{"formula": "4H-SiC", "sg": "#186", "case": "boron atom occupying a carbon lattice site paired with an oxygen atom occupying a carbon lattice site, 4H, q = 0, Cs symmetry", "xc": "HSE06 at r2SCAN's lattice", "mean distance from O to 2 Si neighbours (for the defect's O) [Å]": 1.811, "mean distance from B to 4 Si neighbours (for the defect's B) [Å]": 1.919}